DFT results

## Pca2_1 ZrO₂ (010) slab in vacuum (6 cation layers), c-axis polarization, 2 H₂O added to each side of the slab, in-plane cell area 27 Å²
one-shot HSE06 on r2SCAN+rVV10 orbitals and geometries results
remark: not checked against measurements
relative energy ΔE taking the bulk m-phase (P21/c) and isolated H₂O at 0 K as zero: 47.9 meV per cation
bulk energy difference ΔE, parent phase minus monoclinic (P21/c) phase: 62.4 meV per cation

## a free-standing (110) film of 8 cation layers cut from polar orthorhombic (Pca21) HfO2, polar axis c, with 2 H2O taken up on each face per 36 Å² cell
r2SCAN on r2SCAN+rVV10 geometries results
remark: not checked against measurements
relative energy ΔE taking the bulk m-phase (P21/c) and isolated H₂O at 0 K as zero: 84.4 meV per cation
bulk energy difference ΔE, parent phase minus monoclinic (P21/c) phase: 61.7 meV per cation

## Pca2_1 Hf₀.₅Zr₀.₅O₂ (100) slab in vacuum (4 cation layers), spontaneous polarization along c, Hf/Zr/Hf/Zr plane sequence, top and bottom surfaces each with 2 H₂O added per 26 Å²
one-shot HSE06 on r2SCAN+rVV10 orbitals and geometries results
remark: not checked against measurements
relative energy ΔE taking the bulk m-phase (P21/c) and isolated H₂O at 0 K as zero: 77.4 meV per cation
bulk energy difference ΔE, parent phase minus monoclinic (P21/c) phase: 66.1 meV per cation